According to rev-vdW-DF2, the band of the bend of OH bonded to Si and Ta (mixed with the Si-O stretch of OH bonded to Si and Ta; motion of the slab's own bonds; one mode per cell) at the reacting site before the step Ta-O-H* + HfCl4 → Ta-O-HfCl3* + HCl (earlier: TaCl5 binds at O-H and loses Cl as HCl, then H2O replaces the grafted group's Cl with OH, releasing HCl (four times)) on α-cristobalite SiO2(101) with 4.9 single silanols per nm² (1.6 nm² cell) (remark: not checked against measurements) has an out-of-plane IR intensity per cell of 18 km/mol.

At the r²SCAN+rVV10 level, the band of the antisymmetric N-H stretch of NH2 bonded to Si (one mode per cell) at the reacting site after the step Ru(chd)(CO)3 → Ru(chd)(CO)2* + CO (chd = 1,3-cyclohexadiene) on β-Si3N4(0001) with 6.0 NH2 and 6.0 NH per nm² (1.5 nm² cell) (remark: not checked against measurements; the product may have lower forms) shows an out-of-plane IR intensity per cell of 0.6 km/mol.

According to PBEsol, the band of the symmetric C-H stretch of CH3 bonded to N (one mode per cell) at the reacting site after the step SiMe3(NMe2) → SiMe3* + NMe2* on bare Mo(110) (1.1 nm² cell) (remark: not checked against measurements; the product may have lower forms) has an out-of-plane IR intensity per cell of 1.5 km/mol.

At the rev-vdW-DF2 level, the band of the bend of OH bonded to two Hf (the highest in wavenumber of 3 such; one mode per cell) at the reacting site before the step O-H* + O-HfCl3* → (O)2HfCl2* + HCl (earlier: HfCl4 binds at O-H and loses Cl as HCl; one surface proton had also moved) on hydroxylated m-HfO₂(001) with 7.6 bridging OH/nm² (cell covering 1.1 square nanometres) (remark: not checked against measurements) shows an out-of-plane IR intensity per cell of 0.0 km/mol.

According to PBEsol, the band of the O-H stretch of weakly hydrogen-bonded OH bonded to Ga (one mode per cell) at the reacting site before the step O-H* + O-AlMe2* → (O)2AlMe* + CH4 (earlier: AlMe3 monomer binds at O-H and loses Me as CH4) on amorphous InGaZnO₄ surface carrying 6.9 × 10¹⁴ OH/cm² (cell covering 1.2 square nanometres) (remark: not checked against measurements; one small patch, and a learned potential made the glass; rough, from few k-points) has an integrated IR absorption intensity per cell, summed over both in-plane polarisations of 280 km/mol.

At the PBEsol level, the band of the Si-F stretch of F bonded to Si (the higher in wavenumber of 2 such; one mode per cell) at the reacting site before the step F* + SiF3* → SiF4 (earlier: SiF4 dissociates at its bond to F) on clean Ru(0001) (cell covering 1.0 square nanometres) (remark: not checked against measurements) shows an out-of-plane IR intensity per cell of 76 km/mol.

At the PBEsol level, the band of the bend of SiH bonded to Ge and two Si (2 modes per cell) at the reacting site after the step Ge2H6(g) → Ge2H5* + H* (at the two atoms of one dimer (bare Si and bare Ge)) on bare Si(001)-2×1 (cell covering 2.4 square nanometres) (remark: not checked against measurements; the product may have lower forms) shows an out-of-plane IR intensity per cell of 0.1 km/mol.

According to r²SCAN+rVV10, the band of the Al-O stretch of O bonded to three Al and Hf (mixed with the motion of the slab's own bonds; antisymmetric Al-O stretch of O bonded to two Al and Hf; one mode per cell) at the reacting site before the step HfCl3* → HfCl2* + Cl* (earlier: HfCl4 dissociates at its bond to Cl) on clean (0001) face of α-phase Al₂O₃ (cell covering 1.4 square nanometres) (remark: not checked against measurements; other bonds also changed, which the equation doesn't show; less sure, as it couples to atoms that were held) has an out-of-plane IR intensity per cell of 22 km/mol.